DFT results

Within r2SCAN+rVV10, a substrate-free (0001) slab of 4 cation planes cut from hexagonal La2O3 (space group P-3m1) (1 × (O → 2 F) on every face per 53 Å² cell, 2×2 surface cell, indices w.r.t. the 3.9 × 3.9 × 6.1 Å cell) (remark: not checked against measurements; it may have no barrier to the lower form; only metastable) is found to have a mean cation–F bond length for 3-coordinate F on the lower-vacuum-level side of 2.56 Å, a mean Bader charge on F atoms coordinated by 3 cations on the lower-vacuum-level face of -0.83 e, a mean cation–O bond length for 3-coordinate O on the lower-vacuum-level side of 2.29 Å, a mean Bader charge on O atoms coordinated by 3 cations on the lower-vacuum-level face of -1.33 e, a mean cation–O bond length for 4-coordinate O on the lower-vacuum-level side of 2.40 Å and a mean Bader charge on O atoms coordinated by 4 cations on the lower-vacuum-level face of -1.36 e.